Calculated properties

amorphous multicomponent oxide with In, Ga and Zn cations in a mole ratio of 1:4:1, O atom (neighbours Ga at 1.77 Å (which has 4 O), Zn at 1.89 Å (3 O), Zn at 1.97 Å (4 O); 2.94 Å from the defect) at an O vacancy (charge +2; the missing O was bonded to 3 Ga; nearest metals Ga at 2.3 Å, Ga at 2.3 Å, Ga at 2.9 Å, Zn at 3.0 Å and Ga at 3.0 Å); DFT (r2SCAN) (remark: such values missed their lab check; a learned potential made the glass; includes a lasting rearrangement of the glass); quadrupole coupling C_Q of ¹⁷O 4.79 MHz; field-gradient asymmetry η 0.72
Al2O3 film on the GaN(0001) substrate, Ga atom (bonded to 1 O at 1.91 Å and 3 N at 1.93 to 1.94 Å; bonded to the added O; 1.7 Å into the GaN from the interface at the N face (000-1) of GaN) at an N dangling bond (backed by three Ga) with O in place of the N (charge 0; 1.2 Å into the GaN from the interface at the N face (000-1) of GaN) in a stack; r2SCAN ΔSCF on HSE06 geometries (remark: atoms' shifts narrowly missed their lab check; one small model of the interface; the glass has partly ordered); core-level Ga 2p binding-energy shift (relative to the same atom without the defect) 0.19 eV
amorphous indium-zinc oxide (1:2 In:Zn), O atom (bonded to 4 Zn; 2.83 Å from the defect) at an O vacancy holding two H (charge 0; as two H on metals; the missing O was bonded to 2 In and 2 Zn; nearest metals Zn at 1.9 Å, In at 2.4 Å, Zn at 2.6 Å, In at 2.8 Å and Zn at 3.0 Å); DFT (r2SCAN) (remark: such values missed their lab check; a learned potential made the glass); quadrupole coupling C_Q of ¹⁷O -3.87 MHz; field-gradient asymmetry η 0.54
O vacancy in the vicinity of the a-SiO2/a-Al2O3 interface, 0.5 Å into the a-SiO2 from interface 1; TASK (remark: one site in one model; shallow levels aren't counted; a lower state of another sort isn't counted); stable charge with the Fermi level at the VBM of amorphous Al2O3 2 e; stable charge with the Fermi level at the CBM of amorphous Al2O3 0.00 e